Simulation summary

crystal; case; method; remark; shortest bond length O-Al [Å]; longest bond length O-Al [Å]; bond length O-Hf (to the adsorbate) [Å]
bare α-Al2O3 (0001) substrate; "surface O atom (bonded to 3 Al, and to Hf of the adsorbate; level with the adsorbate-free surface's top heavy atom; one of 3 alike) beside intact adsorbed HfI4, coverage 0.73 per nm²"; r2SCAN+rVV10; at best metastable, as a reacted form is lower; 1.82; 2.11; 2.08